Simulation summary

Formula  Theory  Remark  Result
Cu3VS4 (100) grown on MnSe (100)  r2SCAN+rVV10  -  ideal work of separation (W_sep) 0.79 J/m^2; interface dipole potential 0.53 eV
trigonal SiO2 (10-10) grown on Mg2PN3 (100)  r2SCAN+rVV10  -  ideal work of separation (W_sep) 2.14 J/m^2; interface dipole potential 1.63 eV
Pm-3m NbIr3(111) on Cmc21 Si2N2O(100)  r2SCAN+rVV10  this method failed a lab check: work of separation  ideal work of separation (W_sep) 2.85 J/m^2
Bi2SiO5 (110) grown on Cu3NbS4 (110)  r2SCAN+rVV10  -  ideal work of separation (W_sep) 0.86 J/m^2; interface dipole potential -2.49 eV